Simulation summary

- bare amorphous InGaZnO4, surface O atom (bonded to 2 Ga, and to Zn of the adsorbate; 0.4 Å below the adsorbate-free surface's top heavy atom) beside intact adsorbed ZnEt2, coverage 0.86 per nm²: r²SCAN+rVV10 (remark: one small patch, and a learned potential made the glass; at best metastable, as a reacted form is lower) distance from O to its nearest bonded Ga neighbour 1.87 Å, O-Ga bond length (max) 1.88 Å, length of the O-Zn bond to the adsorbed species 2.08 Å
- dissociation of gaseous In(O2CH)3 into In(O2CH)2 and O2CH: ωB97M-V//ωB97X-D3(BJ) (remark: not checked against measurements) bond cleavage energy at 0 K 4.22 eV
- the gas-phase ion-pair formation e⁻ + InI3 → InI2⁺ + I⁻ + e⁻: PBE0-D3(BJ)//ωB97X-D3(BJ) (remark: not checked against measurements) 0 K thermochemical limit for the reaction 6.98 eV
- amorphous In-Ga-Zn-O (In:Ga:Zn = 4:1:1), O atom (neighbours Ga at 1.79 Å (which has 4 O), Zn at 1.90 Å (4 O), In at 2.06 Å (6 O)), quenched sample no. 1, free of defects: DFT (r2SCAN) (remark: not checked against measurements; a learned potential made the glass) initial-state oxygen 1s core-electron binding energy minus its mean value in the film without defects 0.15 eV
- beta-carborundum, O on the C site complexed with a missing Si atom, 3C polytype, charge +1, spin 3/2, about C3v symmetry, nucleus: Si with 4 C at 1.84 to 1.89 Å, 1.84 Å from the atom with the most spin, mean of 6 alike: DD-PBE0 on HSE06 geometries (remark: a state with opposed spins is lower; not HSE06's ground state) spin density integrated over the atom's Voronoi cell 0.012 electrons
- H-terminated Si0.5Ge0.5(001)-(2×1) at the in-plane lattice parameter of Si (−2.0% strain), reaction H* + H* → H2(g) (recombinative desorption) at the two atoms of one dimer (Si-H and Si-H), surface cell area 2.36 nm²: RPBE//r²SCAN+rVV10 (remark: not checked against measurements; one random arrangement of the alloy) net reaction energy to the desorbed, separated products 1.73 eV, energy of reaction to the adsorbed products (desorption not included) 1.75 eV, E_des of the gaseous product -0.02 eV
- α-quartz silicon(IV) oxide in P3_221, native O interstitial complexed with a native O interstitial, charge -2, atom: Si with 5 O at 1.67 to 1.76 Å, 1.5 Å from the defect: HSE06 ΔSCF on r²SCAN geometries (remark: such values missed their lab check; the frozen core may make Si's shifts 10 to 20% too large) Si 2p BE shift vs. pristine crystal -2.59 eV
- pseudomorphic Rh on Ti(0001): DFT (PBEsol) (remark: the same calculation in r2SCAN+rVV10 missed its lab check on wetting; the slab's magnetism may be an artefact) ΔE_f (ML 1) per atom vs. unstrained bulk metal, negative for wetting -0.97 eV, film growth energy per atom for monolayer 2, referenced to the relaxed bulk metal 0.91 eV, film growth energy per atom for monolayer 3, referenced to the relaxed bulk metal 0.20 eV, Δγ for the first monolayer, bulk-metal reference -2.13 J m-2, binding energy per atom of the first monolayer relative to free atoms (positive = bound) 7.64 eV, subsurface burial energy of the first monolayer, per atom (negative if burial is favored) 0.12 eV
- monoclinic hafnium(IV) oxide in P2_1/c, In on the Hf site, total magnetic moment 2 μB for q = +1 and 1 μB for q = 0: hybrid DFT (HSE06) (remark: the same atoms are lower as another defect; such values missed their lab check) 1D effective phonon energy ħΩ, charge +1, +1/0 CCD 25 meV, Franck–Condon relaxation energy in charge state 0 after a vertical transition from charge state +1 1.18 eV, Huang–Rhys factor S for relaxation in charge state 0 from the geometry of charge state +1 35, 1D effective phonon energy ħΩ, charge 0, +1/0 CCD 28 meV, emission linewidth at 0 K for electron capture by the +1 charge state 0.50 eV
- Si–O bond-breaking step in the wet etching of SiO2 (modeled by the Si(OSiH3)2(OH)-OSiH3 cluster) by aqueous HO2⁻ with retention of the etchant's O–O bond, 3 additional explicit H₂O, etchant at 1 mol L⁻¹, associative reaction path: ωB97M-V/SMD//B3LYP-D4 (remark: this method missed its lab check) reactant-complex free energy at 25 °C, referenced to the free reactants -17.6 kJ/mol, ΔG_TS1 relative to the sum of the isolated reactants (Si–O bond making, T = 25 °C) 35.6 kJ/mol, Gibbs free energy of the intermediate (adduct) relative to the separated reactants at 25 °C 0.8 kJ/mol, G_rel(TS2) at 25 °C (Si–O bond rupture, isolated reactants = 0) 48.1 kJ/mol, Gibbs free energy of the product complex relative to the separated reactants at 25 °C 8.8 kJ/mol
- otherwise uncovered (10-10) GaN at a lateral lattice strain of −3.0%, reaction CH3* + H* → CH4(g) (recombinative desorption) at two bonded surface atoms (Ga-CH3 and N-H), surface cell area 1.24 nm²: transition-state theory on HSE06-D3(BJ)//r²SCAN+rVV10 (remark: r2SCAN+rVV10 missed its lab check on barriers) log10 of the rate constant in s⁻¹ at 700 °C 0.8, log10 of the rate constant in s⁻¹ at 900 °C 2.9, log10 of the rate constant in s⁻¹ at 1100 °C 4.4
- clean Si(001)-(2×1), reaction P (second layer) + Si (top layer) → P (top layer) + Si (second layer) (direct exchange between the top two layers; the two bonded atoms swap places directly, with no adatom or vacancy to help), surface cell area 2.36 nm²: RPBE//r²SCAN+rVV10 (remark: not checked against measurements; a bare dimer is flat rather than buckled in some state) ΔE_r to the product at the lowest-energy site found -0.64 eV
- polar orthorhombic (Pca21) HfO2 with Ce on 3.12% of the cation sites, stress-free, one quasi-random Hf31CeO64 cell, uniform polarization reversal through the tetragonal structure: DFT (PBEsol) (remark: not checked against measurements) polarization switching barrier 72.0 meV per formula unit, relative energy of the reversed state (initial state = 0, dopants not redistributed) -0.1 meV per formula unit, half of the polarisation reversal 2P_s along the c-axis 53.1 μC/cm²
- clean alpha-phase Al2O3(0001) substrate after C2H6 adsorption, 0.73 intact molecules per nm²: RPBE-D3//r²SCAN+rVV10 E_slab+ads − E_slab − E_ads,free -0.44 eV
- two-dimensional SnTe monolayer with the SnS-type lattice, ε_biaxial = +2%, nonpolar geometry using the polar state's lattice vectors: DFT (PBEsol) (remark: not checked against measurements) E_tot w.r.t. the polar form 2.58 meV per 4-atom cell
- amorphous In-Ga-Zn-O (In:Ga:Zn = 5:1:6), quenched sample no. 3, free of defects: r²SCAN ΔSCF (remark: such values missed their lab check; a learned potential made the glass) shift in the average binding-energy separation (O 1s minus In 3d) with respect to crystalline In2O3 -0.05 eV, change in the average O 1s − Ga 2p binding energy difference relative to crystalline β-Ga2O3 -0.44 eV, shift in the average binding-energy separation (O 1s minus Zn 2p) with respect to crystalline ZnO -0.36 eV